DFT results

When Sc4PdInGa2 (R-3m) is calculated with DFT (r2SCAN), the atomic volume is 19.5 Å³/atom.
We ran r2SCAN+rVV10 on C10H14N2NiO6 (P21) and found that its average Bader volume per N atom is 11.2 Å3, its average Bader volume per H atom is 4.8 Å3, its average Bader volume per Ni atom is 8.7 Å3, its average Bader volume per C atom is 8.6 Å3 and its average Bader volume per O atom is 16.3 Å3.
When Zr6NbBi2 intermetallic (P-62m) is calculated with DFT (r2SCAN), the density of electronic states at ε_F is 0.77 per eV per atom.
When Pt3Zn3Ga intermetallic (R-3m) is calculated with DFT (r2SCAN), the avg. Bader charge (Pt) is -0.86 e, the avg. Bader charge (Zn) is 0.62 e and the avg. Bader charge (Ga) is 0.73 e.
We ran DFT (r2SCAN) on La4Mg3Ni intermetallic (P4/mmm) and found that its atomic volume is 28.9 Å³/atom.
We ran DFT (r2SCAN) on CrNiPd2 intermetallic (P4/mmm) and found that its net magnetic moment μ is 0.18 μ_B/atom.
When Ba2TeI2 (P-3m1) is calculated with r2SCAN+rVV10, the 5p-projected electron count per Ba site in the occupied bands is 6.0, the Ba 5p-band center vs. VBM (occupied states) is -12.37 eV, the 5s-projected electron count per Te site in the occupied bands is 1.9, the Te 5s-band center vs. VBM (occupied states) is -8.92 eV, the 5p-projected electron count per Te site in the occupied bands is 5.4 and the Te 5p-band center vs. VBM (occupied states) is -0.54 eV.
When Cs3Hf2P5S18 (Cc) is calculated with r2SCAN+rVV10, the electron effective mass m_e* along the b direction is 1.6 mₑ and the m_e* along a is 1.8 mₑ.